Calculated properties

With r2SCAN+rVV10, we obtain for cubic Hg₃S₂Cl₂(100) on anti-Ruddlesden-Popper Ca₄P₂O(001) an interfacial work of separation of 1.48 J/m2, a smallest cross-interface atomic separation of 2.43 Å and an interfacial dipole of 2.20 eV.
With r2SCAN+rVV10, we obtain for I4/mmm Rb2CaH4(001) on Ia-3 Lu2O3(100) an interfacial work of separation of 1.21 J/m2, a smallest cross-interface atomic separation of 2.10 Å and an interfacial dipole of -0.257 eV.
With r2SCAN+rVV10, we obtain for hexagonal La(0001) on cubic CoSi₂(111) an interfacial work of separation of 3.76 J/m2, a smallest cross-interface atomic separation of 2.97 Å and a contact potential across the interface of -1.84 eV.
With r2SCAN+rVV10, we obtain for Fm-3m Pb(110) on P21/c MoO2(10-1) an interfacial work of separation of 0.954 J/m2, a smallest cross-interface atomic separation of 2.33 Å and a contact potential across the interface of -0.959 eV.
With r2SCAN+rVV10, we obtain for Fm-3m Al(111) on I-42d MgSiAs2(100), fit 4 (remark: this method failed a lab check: work of separation) an interfacial work of separation of 1.14 J/m2.
With r2SCAN+rVV10, we obtain for trigonal ZrTe₂(0001) on cubic CoSi₂(111) an interfacial work of separation of 0.516 J/m2, a smallest cross-interface atomic separation of 2.70 Å and a contact potential across the interface of -0.254 eV.
Calculations on rhombohedral Sr₃P₂O₈(011̄5) on tetragonal Cu₂CdSnS₄(103) with r2SCAN+rVV10 yield an interfacial work of separation of 0.854 J/m2, a smallest cross-interface atomic separation of 2.08 Å and an interfacial dipole of -1.03 eV.
With r2SCAN+rVV10, we obtain for cubic MgAu(110) on cubic LaCd(110) an interfacial work of separation of 1.79 J/m2, a smallest cross-interface atomic separation of 2.96 Å and a contact potential across the interface of 0.848 eV.
Calculations on Pm-3m FeCo(110) on P4mm BaTiO3(110) with r2SCAN+rVV10 (remark: this method failed a lab check: work of separation) yield an interfacial work of separation of 1.62 J/m2.
With r2SCAN+rVV10, we obtain for W(110) on rock salt-structured TiC(001) an interfacial work of separation of 4.04 J/m2, an interfacial work of adhesion (bounded above by 2γ of the metal) of 4.04 J/m2, a θc of 88.1 degrees and a separation between the metal and substrate slabs of 1.52 Å.
With r2SCAN+rVV10, we obtain for hexagonal Li₃P(0001) on rhombohedral RbHoSe₂(0001) an interfacial work of separation of 0.417 J/m2, a smallest cross-interface atomic separation of 2.54 Å and an interfacial dipole of 3.24 eV.
Calculations on cubic Pd₁₃Te₃(111) on hexagonal Mg(0001) with r2SCAN+rVV10 yield an interfacial work of separation of 3.35 J/m2, a smallest cross-interface atomic separation of 2.52 Å and a contact potential across the interface of 0.890 eV.